PBEsol ΔSCF on r²SCAN geometries gives a Hf atom (bonded to 7 O at 2.01 to 2.30 Å; 3.1 Å from the defect's centre; 3.1 Å into the monoclinic HfO2(010) from the electrode's outer plane) at interstitial H (2.1 Å into the monoclinic HfO2(010) from the electrode's outer plane) in a stack of monoclinic HfO2(010) between TiN(001) electrodes with 7.5 more O per nm² (remark: atoms' shifts narrowly missed their lab check; one small model of the interface; the oxide's binding energies are probably too high) a Hf 4f BE shift vs. HfF<sub>4</sub>(g) (solid from E<sub>F</sub>, gas from E<sub>vac</sub>) of -8.79 eV.
r²SCAN+rVV10 predicts that the reaction GaCl3(g) → GaCl2* + Cl* (dissociative adsorption; GaCl2 goes to the As atom and Cl to the Ga atom) at the two atoms of one dimer (bare Ga and bare As) on c(4×4)α reconstruction of clean GaAs(001) (central dimer of the block, 1.28 nm² surface cell) (remark: this method missed its lab check on barriers) has an E<sub>a</sub> from the adsorbed state of 0.41 eV, a ΔE<sub>TS</sub> with reactants at infinite separation as reference of -1.01 eV and a barrier for the reverse reaction of 0.08 eV.
DFT-r2SCAN predicts that an In atom (bonded to 6 O; 3.31 Å from the defect) at interstitial H (charge -1; as H on metal; nearest metals Zn at 1.7 Å, Zn at 1.9 Å, Zn at 2.5 Å, Zn at 2.8 Å and Zn at 3.1 Å) in amorphous In-Ga-Zn oxide (In:Ga:Zn = 2:1:3) (remark: such values missed their lab check, which had only other elements; a learned potential made the glass; usually not the lowest form at this charge; includes a lasting rearrangement of the glass) has a C_Q(¹¹⁵In) of -117 MHz and an electric field gradient asymmetry parameter of 0.87.
DD-r²SCAN predicts that F on O's site next to Y on Al's site in alpha-Al2O3 (R-3c) (in its lowest form at each charge) (remark: not checked against measurements) has a lowest principal elastic dipole moment at charge -1 and E<sub>F</sub> = E<sub>v</sub> (positive sign: defect expands the lattice) of 13.0 eV, a middle eigenvalue of the elastic dipole tensor, charge state -1, E<sub>F</sub> at the valence band maximum (positive for lattice expansion) of 36.2 eV and a largest elastic dipole eigenvalue at charge -1, Fermi energy at the valence-band maximum (positive if the lattice expands) of 46.7 eV.
TASK predicts that nitrogen on the silicon site near the HfO<sub>2</sub>/silicon(001) interface (top interface HfO<sub>2</sub>/Si(001), no. 1, 1.8 Å on the Si side) (remark: one site in one model; one charge is only metastable; includes a wider rearrangement of the stack; the same calculation in HSE06 missed its lab check) has a trap energy E<sub>T</sub> − E<sub>V</sub> for the +1/0 transition, referenced to the Si valence band of -0.04 eV, a trap energy E<sub>T</sub> − E<sub>V</sub> for the +1/-1 transition, referenced to the Si valence band of -0.75 eV, a trap energy E<sub>T</sub> − E<sub>V</sub> for the 0/-1 transition, referenced to the Si valence band of -1.46 eV and a trap energy E<sub>T</sub> − E<sub>V</sub> for the -1/-3 transition, referenced to the Si valence band of 1.57 eV.
r²SCAN on r²SCAN+rVV10 geometries gives intact adsorbed H2O on amorphous HfO<sub>2</sub> with 6.7 F atoms/nm² (surface coverage 0.84 nm⁻²) (remark: one small patch, and a learned potential made the glass; the surface is metastable, as it has a lower form; a bond of the surface opens) a vacuum level (VL) shift due to the adsorbate, referenced to the adsorbate-free surface of -0.23 eV.
RPBE on r²SCAN geometries gives vacancy-mediated migration of K in osmium (P6<sub>3</sub>/mmc, no. 194) (substituting for Os, as a complex with a vacant Os site) (remark: the same calculation in r2SCAN missed its lab check on differences between solutes) an activation energy of diffusion with equilibrium vacancies of 4.59 eV and an extrinsic diffusion activation energy (fixed vacancy concentration) of 1.52 eV.
harmonic transition-state theory on RPBE//rev-vdW-DF2 gives the transfer of one hydrogen atom from (CH3)2NNH2* to the surface, leaving CH3N(CH2)NH2*, on Rh(111) initially covered with 1.9 EtCp groups/nm² (surface cell area 1.57 nm²) (remark: may be too fast, as any rise to the separated fragments isn't counted) a log10 of the forward rate coefficient in s⁻¹ at 200 °C of 3.1, a log10 of the forward rate coefficient in s⁻¹ at 300 °C of 4.9 and a log10 of the forward rate coefficient in s⁻¹ at 400 °C of 6.1.